Computed values

HSE06 run on monoclinic BeZnMg2Te4 in Pm, No. 6 finished: theoretical minimum direct energy gap = 2.09 eV
HSE06 run on orthorhombic copper silver selenide in Cmcm, No. 63 finished: theoretical minimum direct energy gap = 0.68 eV, theoretical fundamental gap including spin–orbit effects = 0.68 eV